Compound & Symmetry & Method & Position of the reflectivity dip [nm] & dip reflectance [%] \\
\hline
Zr$_{6}$Al$_{2}$P & P-62m & DFT-r2SCAN & 480 & 40 \\